First-principles data

DFT-HSE06 predicts that Zr2VIn3 [R-3m] has a K0 of 99 GPa.